Computed values

r2SCAN meta-GGA gives TaMo₃ (P4/mmm) an elastic stiffness coefficient c13 of 158.1 GPa, an elastic stiffness coefficient c33 of 451.4 GPa, an elastic stiffness coefficient c44 of 94.74 GPa, a Poisson's ratio (Voigt–Reuss–Hill average) of 0.309, a polycrystalline longitudinal sound velocity of 5.822 km/s and a polycrystalline transverse sound velocity of 3.059 km/s.
DFT (PBEsol) predicts that Ni₄Ag₄Ge (I4/mmm) has an elastic stiffness coefficient c13 of 137.3 GPa, an elastic stiffness coefficient c33 of 190.7 GPa, an elastic stiffness coefficient c44 of 59.77 GPa, a largest on-site spin moment of 0.062 μB, a Poisson's ratio (Voigt–Reuss–Hill average) of 0.373 and a polycrystalline longitudinal sound velocity of 4.550 km/s.